Simulation summary

When MnAl2I2Cl6 (C2/m) is calculated with r²SCAN+U+rVV10, the band centre from the valence band top (filled shells, Cl 3p) is -2.50 eV.

When ordered K₀.₅Na₀.₅InCl₄ (No. 82) is calculated with r²SCAN+rVV10, the band centre from the valence band top (filled shells, Cl 3p) is -1.17 eV.

When Au2SnS3 (Cmc21) is calculated with r²SCAN+rVV10, the band centre from the valence band top (filled shells, S 3p) is -3.33 eV.

We ran r²SCAN+rVV10 on CsTl₂AgCl₄ (No. 63) and found that its band centre from the valence band top (filled shells, Ag 4d) is -2.22 eV, its electrons per atom (filled shells, Cl 3p) is 5.6 and its band centre from the valence band top (filled shells, Cl 3p) is -2.29 eV.

We ran r²SCAN+rVV10 on CsLiCeBr₆ (No. 163) and found that its band centre from the valence band top (filled shells, Br 4p) is -0.94 eV.

We ran r²SCAN+U+rVV10 on Na₃Tl₃CoBr₈ (No. 166) and found that its band centre from the valence band top (filled shells, Br 4p) is -1.90 eV.

When MnGa₂Se₄ (No. 111) is calculated with r²SCAN+rVV10, the band centre from the valence band top (filled shells, Se 4p) is -2.78 eV.

We ran r²SCAN+rVV10 on Fr₂CuAsS₄ (No. 2) and found that its band centre from the valence band top (filled shells, S 3p) is -2.75 eV.